DFT results

| compound | symmetry | theory | result |
|---|---|---|---|
| Ta₅Mo₄Zn | P4/mmm | r²SCAN | modulus of elasticity in shear 75.7 GPa; E-modulus 204 GPa; Poisson coefficient 0.35; mass density 13.6 g/cm3; bulk modulus (K) 221 GPa; universal elastic anisotropy (AU) 0.19 |
| TlErMo₂O₈ | P-3m1 | r²SCAN | E_form -2.44 eV/atom |
| Sr₂Bi₂O₂S₃ | C2/m | r²SCAN | elastic tensor component C11 77.6 GPa; elastic tensor component C12 35.5 GPa; elastic tensor component C13 31.3 GPa; elastic tensor component C22 112 GPa; elastic tensor component C23 25.7 GPa; elastic tensor component C33 83.7 GPa |
| HfAgGa2 | P4/mmm | r²SCAN | closest Ag–Ga contact distance 2.87 Å; closest Hf–Ga contact distance 2.87 Å |
| Ca3V2O8 | C2/m | r²SCAN | mean atoms-in-molecules (AIM) basin volume for Ca 12.1 Å³; mean atoms-in-molecules (AIM) basin volume for V 7.2 Å³; mean atoms-in-molecules (AIM) basin volume for O 14.7 Å³ |
| Au6In3Al | P21/m | r²SCAN | E_form -0.22 eV/atom |
| Pu2AsI2 | P-3m1 | r2SCAN+rVV10 | magnetization 0.77 T; spin polarisation at the Fermi level 100 % |
| C₁₇H₁₂O₄ | P-1 | r2SCAN+rVV10 | E_form -0.22 eV/atom |
| Ag₆ZnSn | Amm2 | r²SCAN | perceptual lightness L* 91; CIELAB a* (+ red, − green) 0.00; color parameter b* 3; C* 3 |
| HfNbMo₄ | F-43m | r²SCAN | mean atoms-in-molecules (AIM) basin volume for Hf 14.5 Å³; mean atoms-in-molecules (AIM) basin volume for Nb 16.6 Å³; mean atoms-in-molecules (AIM) basin volume for Mo 18.5 Å³ |
| HgPuBr₆ | C2/m | r2SCAN+rVV10 | CBM effective mass 5.90 mₑ |
| Rb(H₂)(SeH) | Pmc2₁ | r2SCAN + spin-orbit coupling | r2SCAN Eg w/ SOC 3.88 eV |